When Ca2Au15Bi2 (space group R-3m) is calculated with r²SCAN, the absorption of a small sphere in water (400 to 700 nm) is 23 μm²/μm³ and the absorption of a small sphere in water (700 to 1350 nm) is 3.6 μm²/μm³.

When V4Mo3Ru (space group Pmmm, #47) is calculated with r²SCAN, the absorption of a small sphere in water (400 to 700 nm) is 9.3 μm²/μm³ and the absorption of a small sphere in water (700 to 1350 nm) is 3.5 μm²/μm³.